Computed values

[r²SCAN+U] Na2MnP2O7 (disodium manganese diphosphate) (C2/c): ΔHf = -2.45 eV/atom
[r²SCAN+rVV10] RbAgTiTe3 (P21/m): calculated Eg = 0.12 eV
[r²SCAN+U] CdCrF4 (I4/mcm): volume per atom = 12.7 Å3/atom
[HSE06] AgAlSiO4 (R-3m): calculated Eg = 3.83 eV
[r2SCAN] Li2YbO2 (P-3m1): theoretical density = 6.91 g/cm³, energy relative to the most stable decomposition products = 66 meV/atom, cohesive energy of the solid = 4.57 eV/atom
[PBE] AlOCl (aluminum chloride oxide) (Pmmn): calculated Eg = 5.55 eV
[r2SCAN] SnTa2MoS6 (P6322): theoretical density = 6.16 g/cm³, energy relative to the most stable decomposition products = -11 meV/atom, cohesive energy of the solid = 5.31 eV/atom
[a switching path (energies and Berry phases in r²SCAN+rVV10)] Be4OF6 (P63mc): theoretical polarization switching field = 96.3 MV/cm
[r²SCAN+rVV10] NaCrAs (Pnma): total magnetic moment per atom = 1.33 μB/atom
[the RPA on formation and cohesion (on PBEsol's orbitals)] Mg2Ir5AlB2 (P4/mbm): formation energy from exact exchange plus RPA correlation (EXX+RPA) = -0.60 eV/atom
[r2SCAN] Cs2Fe2AsP (P4mm): calculated Eg = 0.00 eV
[r²SCAN+U] KNiO2 (P3121): maximum atomic magnetic moment μ_max = 1.75 μB, saturation magnetic polarisation Js = 0.00 T, FM stabilisation energy against the most favourable competing order = -354 meV per magnetic atom
[HSE06] TlOF (thallium(III) oxide fluoride) (Pmn21): ΔHf = -1.14 eV/atom
[r2SCAN] EuMnSbH (P4/nmm): total magnetic moment per atom = 0.00 μB/atom
[HSE06] InAlN2 (I-42d): calculated direct band gap = 2.57 eV; vs observed: Al0.5In0.5N (alloy, wurtzite, P63mc): optical gap 2.56 eV (film, sputtered on sapphire, degenerate n-type 10^20-10^21 cm-3, Burstein-Moss shifted)
[HSE06] Ba2BeP2 (Ibam): calculated Eg = 1.15 eV